Computed values

Q: What does r²SCAN+D3(BJ)-ATM give for LaRh3 (C2/m)?
A: The average DOS within approximately ±0.4 eV of the Fermi level is 0.917 states/eV per atom.

Task: estimate the optB86b-vdW result for B2 PdAl.
Answer: average DOS within approximately ±0.4 eV of the Fermi level 0.338 states/eV per atom

Q: What does DFT-HSE06 give for TiNb2 (I4/mmm)?
A: The average DOS within approximately ±0.4 eV of the Fermi level is 1.302 states/eV per atom.

Task: estimate the DFT-PBEsol result for a neutral interstitial H atom in Pd<sub>4</sub>Ag<sub>2</sub>Cu<sub>3</sub> (C2/m, no. 12) (supercell size: 36 atoms).
Answer: average DOS within approximately ±0.4 eV of the Fermi level 0.511 states/eV per atom

Task: estimate the DFT-HSE06 result for MgAuBiTe3 (P21/m).
Answer: average DOS within approximately ±0.4 eV of the Fermi level 0.184 states/eV per atom

Task: estimate the HSE12s result for Y<sub>7</sub>Pd<sub>2</sub>Se<sub>2</sub> (Imm2, no. 44).
Answer: average DOS within approximately ±0.4 eV of the Fermi level 0.717 states/eV per atom

Q: What does DFT-HSE06 give for WIrRh<sub>3</sub>Ni<sub>3</sub> (P-4m2, no. 115)?
A: The average DOS within approximately ±0.4 eV of the Fermi level is 0.481 states/eV per atom, the spin polarization around the Fermi energy is -39.28 % and the largest local spin magnetic moment μ<sub>spin</sub> is 1.083 μB.

Task: estimate the HSE03 result for Li substituting for Pd (site 2 of 2) in Pd2NiAg3Sn2 (Pm) (1 in 8).
Answer: average DOS within approximately ±0.4 eV of the Fermi level 0.341 states/eV per atom

Task: estimate the vdW-DF2 result for Rh substituting for Ti in Ti3Se4 (P63/m) (1 in 12).
Answer: average DOS within approximately ±0.4 eV of the Fermi level 0.743 states/eV per atom

Q: What does DFT-HSE06 give for Y<sub>2</sub>BiO<sub>2</sub> (I4/mmm, no. 139)?
A: The average DOS within approximately ±0.4 eV of the Fermi level is 0.105 states/eV per atom.

Q: What does DFT-r2SCAN give for a neutral Fe-site vacancy (6-fold site) in Y<sub>3</sub>Fe<sub>8</sub>Ni (R-3m, no. 166) (supercell size: 36 atoms)?
A: The average DOS within approximately ±0.4 eV of the Fermi level is 0.699 states/eV per atom, the spin polarization around the Fermi energy is -48.30 %, the net μ<sub>spin</sub> per cell is 52.99 μB and the largest local spin magnetic moment μ<sub>spin</sub> is 2.798 μB.

Task: estimate the DFT-PBEsol result for a neutral Pt vacancy in PtAgCu3 (I4mm) (45-atom cell).
Answer: average DOS within approximately ±0.4 eV of the Fermi level 0.389 states/eV per atom

Q: What does DFT-r2SCAN give for W substituting for Ti (6-fold site) in Ti10CuSb5 (C2) (1 in 20)?
A: The average DOS within approximately ±0.4 eV of the Fermi level is 0.830 states/eV per atom.

Q: What does DFT-PBEsol give for In substituting for Sn in Y<sub>5</sub>Ga<sub>2</sub>Sn (Fmmm, no. 69) (site fraction 1/4) (remark: doubtful: it relaxed to a cell whose proportions differ from the given one's by over 8%)?
A: The average DOS within approximately ±0.4 eV of the Fermi level is 1.072 states/eV per atom.

Task: estimate the HSE12s result for Ta<sub>8</sub>Rh (I4/mmm, no. 139).
Answer: average DOS within approximately ±0.4 eV of the Fermi level 0.773 states/eV per atom

Q: What does r²SCAN+SOC give for W substituting for Sc in Sc<sub>2</sub>Pd<sub>5</sub>Al (Pbam, no. 55) (site fraction 1/8)?
A: The average DOS within approximately ±0.4 eV of the Fermi level is 0.619 states/eV per atom.

Task: estimate the r²SCAN+rVV10 result for MoVPtWSe<sub>8</sub> (P2, no. 3).
Answer: average DOS within approximately ±0.4 eV of the Fermi level 0.415 states/eV per atom

Q: What does DFT-r2SCAN give for Sc substituting for Sr (13-fold site) in Ba5Sr5Mg2 (C2/m) (1 in 15)?
A: The average DOS within approximately ±0.4 eV of the Fermi level is 1.357 states/eV per atom.

Q: What does DFT-PBEsol give for Cu substituting for Pd (site 2 of 5) in Sc3Pd12Al (P4/mmm) (1 in 24)?
A: The average DOS within approximately ±0.4 eV of the Fermi level is 0.638 states/eV per atom.

Q: What does MS2 give for C15 TaCr<sub>2</sub>?
A: The average DOS within approximately ±0.4 eV of the Fermi level is 0.942 states/eV per atom.

Task: estimate the DFT-PBEsol result for ordered Sc<sub>3.5</sub>Ga<sub>1.5</sub>N (Cmmm, no. 65).
Answer: average DOS within approximately ±0.4 eV of the Fermi level 0.510 states/eV per atom

Q: What does DFT-HSE06 give for SrNiSnGe2 (I4mm, No. 107)?
A: The average DOS within approximately ±0.4 eV of the Fermi level is 0.303 states/eV per atom.

Q: What does DFT-r2SCAN give for Zr<sub>6</sub>SnBi<sub>2</sub> (P31m, no. 157)?
A: The average DOS within approximately ±0.4 eV of the Fermi level is 0.607 states/eV per atom.

Task: estimate the optB86b-vdW result for Pt substituting for Fe in FeNi<sub>6</sub>Ge (P4/mmm, no. 123) (site fraction 1/4).
Answer: average DOS within approximately ±0.4 eV of the Fermi level 0.996 states/eV per atom, spin polarization around the Fermi energy -30.34 %, net μ<sub>spin</sub> per cell 16.95 μB and largest local spin magnetic moment μ<sub>spin</sub> 2.871 μB

Task: estimate the vdW-DF3-opt1 result for Hf<sub>4</sub>Co<sub>7</sub>Ge<sub>6</sub> (Im-3m, no. 229).
Answer: average DOS within approximately ±0.4 eV of the Fermi level 0.512 states/eV per atom

Q: What does DFT-HSE06 give for a neutral Co-site vacancy (next to 10 Co and 2 Rh) in RhCo<sub>8</sub> (I4/mmm, no. 139) (supercell size: 27 atoms) (remark: doubtful: the cells may be in different spin or electronic states, so their differences needn't come from the stated change)?
A: The average DOS within approximately ±0.4 eV of the Fermi level is 0.320 states/eV per atom, the spin polarization around the Fermi energy is -26.02 %, the net μ<sub>spin</sub> per cell is 47.55 μB and the largest local spin magnetic moment μ<sub>spin</sub> is 2.199 μB.

Task: estimate the DFT-PBEsol result for Sr2AgCu3As4 (C222).
Answer: average DOS within approximately ±0.4 eV of the Fermi level 0.325 states/eV per atom

Q: What does HSEsol give for a neutral B interstitial in ScV2B6 (P6/mmm) (27-atom cell)?
A: The average DOS within approximately ±0.4 eV of the Fermi level is 0.262 states/eV per atom.

Q: What does r²SCAN+SOC give for a neutral Sr vacancy in Sr2Au3Zn4Al (P-4m2) (30-atom cell)?
A: The average DOS within approximately ±0.4 eV of the Fermi level is 0.393 states/eV per atom.

Task: estimate the DFT-HSE06 result for a neutral Rh-on-Ga antisite in La<sub>3</sub>Rh<sub>4</sub>Ga<sub>2</sub> (C2/m, no. 12) (supercell size: 27 atoms).
Answer: average DOS within approximately ±0.4 eV of the Fermi level 0.491 states/eV per atom

Task: estimate the DFT-r2SCAN result for Pd substituting for Cu in copper monoxide (CuO) (P4<sub>2</sub>/mmc, no. 131) (dopant: Pd, 5%).
Answer: average DOS within approximately ±0.4 eV of the Fermi level 0.556 states/eV per atom

Task: estimate the HSE12 result for a neutral In-site vacancy in Mg<sub>4</sub>Pd<sub>3</sub>In (P4/mmm, no. 123) (supercell size: 32 atoms).
Answer: average DOS within approximately ±0.4 eV of the Fermi level 0.267 states/eV per atom